Relaxed structures from a DFT study of O on As's site at the As core of the 30° Shockley partial in BAs (F-43m)

They can include metastable forms and reference structures, such as a clean host or a free molecule. Learned potentials proposed many of the starting structures, and made any amorphous part.

The defect in the dipole's cell (As287B288O, charge -1), relaxed in r2SCAN:
576
Lattice="18.0959 -16.6167 0.8433 17.1672 16.6167 -0.6945 0 0 13.5337" pbc="T T T"
As 10.55 7.933 -0.267
B 12.525 8.624 -0.169
B 24.262 8.668 -0.215
B 14.555 3.09 -0.06
As 14.515 5.163 -0.115
As 20.399 5.185 -0.094
B 16.475 5.86 -0.093
B 22.338 5.889 -0.139
As 16.463 7.934 -0.105
As 22.324 7.956 -0.148
B 18.422 8.628 -0.101
As 12.545 10.712 -0.147
As 18.434 10.701 -0.078
B 14.523 11.393 -0.085
B 20.39 11.396 -0.097
As 18.507 2.415 -0.022
B 20.442 3.115 -0.048
As 14.572 13.47 -0.016
As 20.423 13.466 -0.04
B 16.547 14.166 0.009
B 12.703 0.314 0.078
B 18.592 0.342 0.063
B 22.657 -2.407 0.223
As 10.767 -0.424 0.16
B 10.946 -2.471 0.28
As 24.712 -5.857 0.38
B 9.031 -5.195 0.392
As 9.019 -3.122 0.393
As 26.689 -3.019 0.422
As 7.098 -5.894 0.496
B 26.684 -5.134 0.471
B 5.205 -2.463 0.605
B 28.709 -2.376 0.775
As 5.288 -0.382 0.792
B 3.354 0.355 0.833
As 34.769 -0.356 0.973
B 32.854 0.352 1.019
As 3.542 2.433 1.016
B 5.543 3.105 1.099
As 28.854 -0.295 1.156
As 5.595 5.185 1.159
B 29.113 3.188 1.294
As 29.138 5.237 1.32
B 7.582 5.842 1.319
B 25.251 5.924 1.44
As 25.241 7.975 1.444
B 9.567 8.652 1.39
As 9.617 2.331 1.508
As 27.179 2.526 1.486
As 11.554 5.151 1.497
As 23.321 5.202 1.539
As 13.514 7.936 1.54
As 21.433 2.425 1.644
B 11.585 3.07 1.566
B 23.358 3.134 1.581
As 17.466 5.173 1.608
B 13.521 5.855 1.558
B 19.414 5.867 1.598
As 19.397 7.935 1.587
B 15.481 8.625 1.583
B 21.343 8.628 1.557
As 15.496 10.702 1.608
As 21.346 10.691 1.579
B 17.461 11.393 1.625
B 21.532 0.352 1.727
As 15.567 2.406 1.655
B 17.513 3.102 1.656
As 17.501 13.468 1.688
B 19.46 14.164 1.68
B 17.748 -13.473 1.846
As 13.736 -0.367 1.78
As 19.6 -0.348 1.758
As 25.398 -0.293 1.752
B 9.776 0.28 1.849
B 15.668 0.336 1.754
As 15.79 -14.173 1.854
As 17.797 -11.402 1.907
B 19.76 -10.712 1.926
As 19.78 -8.638 1.95
B 15.868 -7.945 1.944
As 15.853 -5.878 1.931
B 17.8 -5.185 1.921
As 11.925 -3.151 1.95
As 17.755 -3.114 1.87
B 13.844 -2.437 1.883
B 19.699 -2.42 1.868
B 13.914 -10.697 1.957
As 13.921 -8.636 1.973
B 21.745 -7.951 1.993
As 21.74 -5.872 1.974
B 11.954 -5.211 1.987
B 23.702 -5.174 2.036
As 23.669 -3.093 1.965
B 25.621 -2.357 2.021
As 25.696 -8.671 2.139
B 10.023 -7.962 2.059
As 10.015 -5.907 2.057
As 27.679 -5.861 2.208
B 6.118 -5.24 2.218
B 8.053 -2.526 2.155
B 27.167 0.573 2.173
As 6.131 -3.188 2.268
B 29.665 -5.198 2.376
As 29.707 -3.116 2.451
B 31.71 -2.442 2.527
As 2.377 -0.359 2.509
B 6.248 0.343 2.494
B 0.458 0.351 2.546
As 8.05 -0.542 2.587
As 31.902 -0.356 2.697
B 30.026 0.35 2.776
As 6.528 2.396 2.796
As 30.079 2.454 2.927
B 28.167 5.931 3.03
B 8.567 3.023 3.101
B 26.206 3.293 3.137
As 8.573 5.129 3.062
As 26.206 5.298 3.129
As 10.553 7.944 3.118
B 10.551 5.846 3.153
B 22.341 5.877 3.244
As 22.322 7.94 3.235
B 12.527 8.633 3.217
B 24.266 8.631 3.17
As 12.544 10.719 3.24
As 12.621 2.391 3.302
As 24.324 2.463 3.277
B 14.571 3.099 3.325
B 20.447 3.109 3.334
As 14.523 5.171 3.269
As 20.401 5.178 3.289
B 16.479 5.863 3.291
As 16.464 7.935 3.279
B 18.42 8.626 3.283
As 18.428 10.698 3.307
B 14.522 11.397 3.303
B 20.381 11.388 3.288
As 20.409 13.46 3.346
B 18.61 0.342 3.441
B 24.361 0.371 3.39
As 18.511 2.413 3.359
As 14.566 13.474 3.375
B 16.54 14.167 3.4
As 18.696 -14.176 3.528
As 10.868 -0.389 3.541
As 16.675 -0.353 3.459
As 22.477 -0.335 3.458
B 12.779 0.321 3.469
B 14.847 -13.465 3.574
B 20.671 -13.476 3.556
As 14.88 -11.397 3.628
As 20.73 -11.404 3.619
B 16.83 -10.707 3.61
As 16.844 -8.637 3.631
B 18.798 -7.947 3.637
As 18.787 -5.875 3.622
B 14.873 -5.191 3.622
B 20.741 -5.185 3.645
As 14.834 -3.122 3.575
As 20.697 -3.113 3.587
B 10.937 -2.471 3.64
B 16.767 -2.425 3.55
B 22.643 -2.406 3.61
B 22.708 -10.727 3.683
As 11.003 -8.639 3.735
As 22.733 -8.643 3.701
B 12.948 -7.951 3.677
As 12.935 -5.893 3.666
B 24.708 -7.958 3.797
As 24.714 -5.859 3.762
B 9.054 -5.282 3.788
As 9.039 -3.251 3.784
As 26.703 -3.033 3.799
As 7.097 -5.932 3.88
B 26.69 -5.141 3.852
B 5.184 -2.462 3.994
B 27.229 0.568 3.998
B 28.737 -2.392 4.137
As 5.231 -0.362 4.135
B 3.341 0.352 4.219
As 34.747 -0.356 4.385
As 28.986 -0.318 4.417
B 32.826 0.351 4.432
As 3.541 2.435 4.396
B 5.545 3.114 4.473
As 5.592 5.19 4.545
B 29.132 3.197 4.644
As 27.211 2.518 4.716
As 29.144 5.242 4.693
B 7.581 5.85 4.705
B 9.566 8.658 4.776
As 9.64 2.351 4.887
B 11.604 3.08 4.949
As 11.562 5.16 4.88
As 23.318 5.2 4.933
B 13.527 5.86 4.942
B 25.249 5.92 4.855
As 13.517 7.938 4.924
As 25.241 7.967 4.853
B 21.343 8.624 4.939
As 25.524 -0.278 5.012
As 15.577 2.409 5.041
As 21.428 2.423 5.037
B 17.519 3.104 5.04
B 23.352 3.133 4.973
As 17.47 5.174 4.992
B 19.416 5.866 4.981
As 19.397 7.934 4.97
B 15.483 8.626 4.967
As 15.498 10.701 4.992
As 21.344 10.685 4.96
B 17.46 11.391 5.01
B 15.695 0.337 5.14
B 21.512 0.35 5.135
As 17.502 13.464 5.072
B 19.457 14.163 5.063
As 15.781 -14.174 5.247
B 17.741 -13.474 5.238
As 13.776 -0.365 5.168
As 19.588 -0.349 5.161
B 9.883 0.304 5.224
As 17.794 -11.402 5.294
B 13.919 -10.696 5.336
B 19.757 -10.71 5.312
As 19.779 -8.635 5.334
B 15.869 -7.945 5.328
As 15.855 -5.879 5.315
B 17.8 -5.186 5.305
As 11.927 -3.15 5.32
As 17.757 -3.115 5.255
As 23.682 -3.081 5.343
B 13.852 -2.438 5.26
B 19.698 -2.421 5.255
As 13.924 -8.638 5.356
B 21.746 -7.948 5.377
As 21.743 -5.868 5.357
B 11.957 -5.218 5.365
B 23.709 -5.168 5.417
B 25.647 -2.345 5.385
As 25.695 -8.666 5.525
B 10.031 -7.989 5.454
As 10.029 -5.949 5.452
B 8.069 -2.591 5.497
As 8.068 -0.566 5.531
As 27.676 -5.856 5.596
B 6.118 -5.25 5.596
As 6.126 -3.199 5.64
B 29.66 -5.19 5.767
As 29.695 -3.103 5.847
B 6.257 0.327 5.823
B 31.692 -2.434 5.921
As 2.379 -0.359 5.889
B 0.476 0.35 5.933
As 31.809 -0.342 6.114
B 29.857 0.385 6.2
As 6.539 2.387 6.16
As 30.029 2.468 6.318
As 8.576 5.129 6.444
B 28.176 5.909 6.418
B 8.578 3.02 6.483
B 26.267 3.121 6.511
As 26.241 5.205 6.509
B 10.553 5.846 6.536
As 10.555 7.944 6.502
B 22.336 5.882 6.629
As 22.32 7.944 6.62
B 12.529 8.632 6.6
B 24.26 8.648 6.554
As 12.547 10.716 6.621
B 24.51 0.383 6.739
As 12.63 2.395 6.686
As 18.507 2.413 6.747
As 24.346 2.444 6.654
B 14.577 3.101 6.711
B 20.442 3.112 6.721
As 14.526 5.174 6.654
As 20.397 5.181 6.674
B 16.482 5.865 6.676
As 16.466 7.937 6.663
B 18.422 8.627 6.668
As 18.431 10.699 6.691
B 14.525 11.396 6.684
B 20.384 11.388 6.671
As 20.415 13.46 6.726
As 22.557 -0.336 6.819
B 12.803 0.325 6.843
B 18.596 0.341 6.833
As 14.572 13.472 6.754
B 16.547 14.167 6.78
As 18.704 -14.176 6.911
B 20.676 -13.475 6.937
B 16.766 -2.426 6.933
As 10.905 -0.386 6.911
As 16.67 -0.354 6.854
B 14.823 -13.471 6.964
As 14.871 -11.399 7.014
As 20.732 -11.403 7.003
B 16.825 -10.709 6.996
As 16.842 -8.637 7.017
B 18.797 -7.946 7.022
As 12.936 -5.899 7.048
As 18.788 -5.873 7.007
B 14.873 -5.194 7.006
B 20.744 -5.183 7.029
As 14.835 -3.126 6.957
As 20.703 -3.108 6.969
B 10.95 -2.471 7.008
B 22.657 -2.407 6.99
B 22.709 -10.723 7.067
As 11.003 -8.656 7.128
As 22.733 -8.641 7.086
B 12.947 -7.959 7.06
As 24.712 -5.856 7.147
As 9.054 -3.258 7.144
B 24.708 -7.954 7.182
B 9.059 -5.287 7.157
B 26.685 -5.133 7.239
As 26.689 -3.018 7.189
As 7.097 -5.923 7.262
B 5.193 -2.467 7.371
B 28.709 -2.375 7.543
As 5.263 -0.369 7.506
B 3.362 0.348 7.59
As 34.77 -0.357 7.753
B 32.856 0.352 7.797
As 3.548 2.431 7.773
B 5.552 3.103 7.847
As 28.855 -0.294 7.924
As 5.596 5.183 7.923
B 29.113 3.188 8.065
As 29.138 5.237 8.093
B 7.582 5.846 8.088
B 25.251 5.922 8.211
As 25.242 7.972 8.217
B 9.567 8.654 8.159
As 9.646 2.344 8.269
As 27.179 2.526 8.255
B 11.601 3.079 8.332
B 23.358 3.133 8.35
As 11.562 5.159 8.264
As 23.321 5.201 8.308
B 13.526 5.86 8.326
As 13.517 7.939 8.308
B 21.346 8.63 8.324
As 21.351 10.693 8.343
As 8.079 -0.556 8.439
As 15.571 2.407 8.43
As 21.433 2.424 8.413
B 17.515 3.103 8.427
As 17.468 5.174 8.378
B 19.416 5.868 8.367
As 19.399 7.937 8.355
B 15.483 8.628 8.351
As 15.498 10.704 8.377
B 17.464 11.395 8.395
B 19.469 14.165 8.447
As 19.599 -0.348 8.529
As 25.397 -0.293 8.52
B 15.681 0.336 8.534
B 21.531 0.352 8.497
As 17.507 13.47 8.457
As 15.789 -14.173 8.625
B 17.746 -13.474 8.617
As 17.755 -3.114 8.64
B 13.853 -2.44 8.639
B 19.699 -2.42 8.637
As 13.756 -0.369 8.564
B 9.895 0.29 8.565
As 17.796 -11.402 8.677
B 13.914 -10.698 8.726
B 19.759 -10.711 8.695
As 13.921 -8.636 8.743
As 19.779 -8.637 8.719
B 15.867 -7.945 8.713
As 15.853 -5.877 8.7
As 21.739 -5.872 8.743
B 11.959 -5.219 8.742
B 17.8 -5.185 8.69
As 11.937 -3.159 8.691
As 23.669 -3.093 8.733
B 10.027 -7.972 8.839
B 21.744 -7.951 8.762
As 10.023 -5.923 8.841
B 23.702 -5.174 8.804
B 8.086 -2.545 8.829
B 25.621 -2.357 8.789
As 25.696 -8.669 8.907
B 27.166 0.573 8.941
As 27.679 -5.86 8.976
B 6.126 -5.239 8.98
As 6.15 -3.186 9.013
B 29.665 -5.197 9.145
As 29.707 -3.115 9.22
B 6.378 0.316 9.187
B 31.711 -2.442 9.297
As 2.417 -0.361 9.277
B 0.486 0.349 9.329
As 31.901 -0.356 9.469
B 30.026 0.35 9.547
As 6.554 2.379 9.528
As 30.079 2.454 9.696
As 8.574 5.119 9.824
B 28.166 5.934 9.805
B 8.562 3.008 9.863
B 26.206 3.294 9.906
As 26.206 5.299 9.9
B 10.546 5.836 9.919
As 10.552 7.939 9.887
B 24.27 8.647 9.94
As 24.325 2.463 10.045
As 14.517 5.165 10.038
B 22.344 5.885 10.013
As 16.465 7.935 10.047
As 22.327 7.95 10.003
B 12.525 8.629 9.985
As 12.544 10.717 10.008
As 12.605 2.376 10.073
As 18.512 2.414 10.13
B 14.559 3.092 10.098
B 20.448 3.112 10.103
As 20.404 5.183 10.057
B 16.476 5.862 10.06
B 18.423 8.63 10.051
As 18.437 10.702 10.075
B 14.521 11.396 10.071
B 20.393 11.398 10.054
As 14.568 13.473 10.143
As 20.432 13.468 10.109
As 16.672 -0.352 10.238
As 22.477 -0.335 10.226
B 12.74 0.31 10.24
B 18.608 0.343 10.215
B 24.361 0.371 10.158
B 16.545 14.167 10.167
As 18.704 -14.177 10.295
B 14.847 -13.464 10.344
B 20.679 -13.48 10.317
As 14.827 -3.121 10.345
B 16.763 -2.424 10.319
As 10.819 -0.426 10.288
As 14.88 -11.396 10.397
As 20.734 -11.407 10.385
B 16.83 -10.706 10.378
B 22.712 -10.732 10.448
As 16.843 -8.636 10.4
B 12.946 -7.946 10.446
B 18.798 -7.946 10.405
As 12.931 -5.886 10.435
As 18.786 -5.875 10.391
B 14.871 -5.189 10.391
B 20.741 -5.185 10.413
As 20.696 -3.112 10.355
B 10.96 -2.483 10.364
B 22.643 -2.406 10.378
As 11.001 -8.634 10.514
As 22.735 -8.646 10.47
As 24.714 -5.859 10.53
B 9.043 -5.224 10.548
As 9.046 -3.167 10.516
B 24.709 -7.958 10.565
As 7.105 -5.908 10.647
B 26.69 -5.141 10.62
As 26.703 -3.034 10.566
B 5.218 -2.467 10.755
B 27.227 0.568 10.766
B 28.736 -2.393 10.904
As 5.406 -0.394 10.878
B 3.442 0.347 10.984
As 34.758 -0.356 11.153
As 28.984 -0.318 11.185
B 32.832 0.351 11.201
As 3.559 2.432 11.152
B 5.557 3.094 11.217
As 5.601 5.179 11.308
B 29.132 3.197 11.412
As 27.211 2.518 11.484
As 29.144 5.242 11.462
B 7.584 5.842 11.468
B 9.565 8.654 11.543
As 9.532 2.206 11.64
As 11.527 5.112 11.646
B 25.25 5.929 11.623
As 25.24 7.98 11.622
B 11.536 3 11.715
B 23.353 3.137 11.74
As 23.319 5.205 11.7
B 13.505 5.833 11.708
B 19.42 5.875 11.748
As 13.506 7.922 11.69
As 19.407 7.949 11.737
B 15.477 8.617 11.733
B 21.359 8.652 11.706
As 21.375 10.729 11.726
As 25.524 -0.278 11.779
As 15.568 2.407 11.81
As 21.43 2.425 11.804
B 17.515 3.105 11.808
As 17.47 5.177 11.759
As 15.496 10.696 11.758
B 17.463 11.39 11.776
As 17.509 13.465 11.837
B 19.472 14.162 11.826
As 13.732 -0.366 11.944
As 19.59 -0.348 11.93
B 15.668 0.337 11.914
B 21.513 0.352 11.903
As 15.785 -14.174 12.014
B 17.746 -13.475 12.004
As 17.752 -3.114 12.024
B 13.837 -2.435 12.031
B 19.695 -2.42 12.023
B 9.596 -0.02 11.967
As 17.796 -11.402 12.06
B 13.918 -10.693 12.104
B 19.76 -10.713 12.078
As 13.922 -8.633 12.125
As 19.781 -8.637 12.101
B 15.868 -7.943 12.095
B 21.747 -7.95 12.144
As 15.853 -5.876 12.083
As 21.743 -5.869 12.124
B 11.949 -5.201 12.134
B 17.799 -5.185 12.073
As 11.911 -3.138 12.09
As 23.682 -3.082 12.11
O 8.38 -0.788 12.084
B 10.021 -7.954 12.225
As 10.01 -5.896 12.223
B 23.709 -5.168 12.184
B 25.646 -2.345 12.152
B 8.199 -2.228 12.211
As 25.696 -8.671 12.291
As 27.675 -5.859 12.362
B 6.166 -5.173 12.363
As 6.217 -3.079 12.403
B 29.658 -5.191 12.533
As 29.694 -3.105 12.614
As 2.425 -0.361 12.644
B 31.692 -2.435 12.686
B 0.502 0.349 12.691
B 6.062 0.4 12.656
As 31.806 -0.343 12.878
As 6.529 2.378 12.943
B 29.856 0.384 12.965
As 30.03 2.467 13.084
B 8.579 2.995 13.248
As 8.568 5.111 13.206
B 28.174 5.915 13.181
B 26.267 3.123 13.277
As 26.241 5.207 13.274
B 10.545 5.829 13.301
As 12.595 2.376 13.45
As 24.347 2.445 13.42
B 24.511 0.384 13.505
As 16.663 -0.353 13.616
As 22.559 -0.335 13.586
As 18.713 -14.177 13.674
B 14.824 -13.47 13.729
B 20.686 -13.481 13.699
As 14.824 -3.122 13.727
As 20.703 -3.108 13.735
B 16.759 -2.425 13.701
As 14.871 -11.399 13.78
As 20.736 -11.407 13.767
B 16.826 -10.709 13.761
B 22.713 -10.731 13.83
As 16.842 -8.637 13.782
B 12.944 -7.951 13.827
B 18.798 -7.947 13.787
As 12.929 -5.888 13.817
As 18.788 -5.874 13.773
B 14.869 -5.191 13.773
B 20.745 -5.183 13.794
As 10.999 -8.645 13.889
As 22.735 -8.644 13.851
B 24.709 -7.957 13.947
